Computed values

compound; functional; remark; refraction index; refractive index anisotropy (Δn); experiment
α-Al₂O₃; BLYP; of the electrons alone, at long wavelengths; 1.79; 0.00849; refractive index 1.768 (sapphire, single crystal, at 587.6 nm), size of the birefringence 0.008 (sapphire, single crystal, at 1053 nm)